DFT results

TaWFeB2 (Cmmm) by DFT (PBEsol) -> magnetisation μ_0M calculated with the PBEsol functional 0.00 T